Within r²SCAN, ordered CaGa₀.₅Al₀.₅ (Cmcm) is found to have a bulk modulus of 45 GPa.
Zr₃Pd₄Cu₂ (C2/m) was studied in r²SCAN, where its shear modulus equals 50.5 GPa, its Young's modulus (Y) equals 136 GPa, its Poisson's ratio equals 0.35, its ρ_calc equals 9.20 g/cm³, its bulk modulus under hydrostatic loading equals 153 GPa and its universal anisotropy index A^U equals 1.2.
Within r²SCAN, La₂Co₃ (Immm) is found to have a bulk resistivity times mean free path along the axis where the product is largest of 33.5 ×10⁻¹⁶ Ω m².
RbTlFeCl₄ (P1̄) was studied in r2SCAN+U+rVV10, where its electron DOS effective mass equals 15 m_0, its Nc at 300 K equals 1.4e+21 per cm³, its ΔE to next CB (same spin) equals 0.00 eV, its hole DOS mass mdh equals 17 m_0, its effective density of states in the valence band at 300 K equals 1.7e+21 per cm³ and its separation of the two highest valence bands in the VBM spin channel equals 0.00 eV.